Calculated properties

crystal & system & theory & remark & result \\
\hline
ferroelectric orthorhombic HfO$_2$ & pair made of a F-for-O substitution and a C-for-O substitution (FO–CO), charge 0, spin 1/2, on the O site with 3 Hf at a mean 2.10 Å and the O site with 4 Hf at a mean 2.18 Å, about C1 symmetry, nucleus: C with 4 Hf at 2.14 to 2.23 Å, part of the defect and with the most spin & HSE06 & this charge is never the stable one; the electron may be partly the host's own & smallest-magnitude principal value of the ¹³C hyperfine tensor -26.9 MHz; ¹³C hyperfine tensor eigenvalue with the second-largest absolute value -28.1 MHz; A(¹³C) principal value (largest in magnitude) 149 MHz; core polarisation term of the ¹³C isotropic HFCC -68.5 MHz \\
amorphous In-Ga oxide (In:Ga = 1:5) & O atom (bonded to 3 Ga; 2.82 Å from the defect) at an O vacancy (charge 0; the missing O was bonded to 3 Ga; nearest metals Ga at 1.5 Å, Ga at 1.8 Å, Ga at 2.4 Å, Ga at 2.9 Å and In at 3.6 Å) & r2SCAN & such values missed their lab check; a learned potential made the glass & ¹⁷O C_Q 5.07 MHz; EFG asymmetry parameter η 0.49 \\
bulk AlP (F-43m) in which 3.12% of the aluminum sites are occupied by cadmium (impurity density 7.6×10²⁰ cm⁻³) & ordered doping, neutral -43m-symmetry centers, lattice parameters constrained to those of the undoped r2SCAN crystal & r2SCAN & not checked against measurements & mean nearest-neighbour distance of cadmium 2.518 Å; displacement Δr of Cd relative to the host lattice site 0.00 Å; ⟨d$_{NN}$⟩ of the replaced atom in the pure host 2.372 Å \\
bare TiN(100) surface & C atom (in C4H10AlO; bonded to 3 H and Al) of the adsorbed product of the step AlMe2(OiPr) → AlMe(OiPr)* + Me*, at a coverage of 0.86/nm² & PBEsol ΔSCF on r²SCAN+rVV10 geometries & its lab check passed, but had no case like this; the program warned about the relaxation's electronic state; the product may have lower forms; the hole is probably overscreened in this small cell & binding energy of the C 1s photoemission line (zero at the Fermi level, calibrated using one measured line) 284.72 eV \\
amorphous InGaZnO$_4$ with a low mass density of 5.53 g cm⁻³ & O atom (of a hydroxyl; neighbours Ga at 2.03 Å (which has 5 O), In at 2.08 Å (4 O); H at 0.981 Å; 0.98 Å from the defect) at interstitial H (charge +1; as a hydroxyl; nearest metals Ga at 2.4 Å, In at 2.7 Å, Ga at 2.8 Å, Zn at 2.9 Å and In at 3.5 Å), 1 eV broadening, energies calibrated against the measured ZnO peak & r²SCAN with half a core hole & such values missed their lab check; a learned potential made the glass & oxygen K-edge XAS onset (0.25 Mb cross-section threshold) 532.45 eV; center of mass of the O K-edge XAS spectrum between 528 and 548 eV 539.86 eV; O K-edge XAS peak position (1st of 3 peaks) 536.9 eV; O K-edge XAS peak position (peak 2 of 3) 539.1 eV; E$_{peak}$ (O K-edge absorption, peak 3 of 3) 546.1 eV \\
oxygen interstitial close to the amorphous HfO$_2$/amorphous InGa$_3$Zn$_2$O$_8$ interface & site 0.1 Å deep on the a-HfO$_2$ side of interface 2, coordination 1 Hf + 2 O for q = +2, 2 Hf + 1 In for q = -2 & HISS & one site in one model; shallow levels aren't counted & preferred charge state for a Fermi level at the valence band top of amorphous InGa$_3$Zn$_2$O$_8$ 2 e; stable charge q with the Fermi energy at the amorphous InGa$_3$Zn$_2$O$_8$ conduction-band edge -2 e \\
the gas-phase protolysis GeH2(OCH3)2 + CH3OH → GeH(OCH3)3 + H2 & - & CCSD(T)//ωB97X-D3(BJ) & - & 298 K reaction enthalpy -41.4 kJ/mol \\
neutral hydrolysis of the Si-O bond of Si(CH$_2$NH$_2$)(OH)$_2$-OSiH$_3$ in water (cluster model of a low-k film or silane monolayer) & associative reaction in pure water with 3 more waters included explicitly & LC-ωPBE-D3(BJ)/SMD//B3LYP-D4 & this method missed its lab check & Gibbs energy change ΔG for forming the prereaction complex from the separated reactants at 25 °C -4.4 kJ/mol; activation free energy ΔG‡ from the isolated reactants to TS1 at 25 °C (H transfer with formation of the Si-O bond) 49.3 kJ/mol; free energy ΔG of the reaction intermediate referenced to infinitely separated reactants (adduct, 25 °C) 11.9 kJ/mol; free energy of the second transition state (Si–O bond breaking) relative to the isolated reactants at 25 °C 38.9 kJ/mol; free energy of the product complex with respect to the isolated reactants at 25 °C 1.6 kJ/mol \\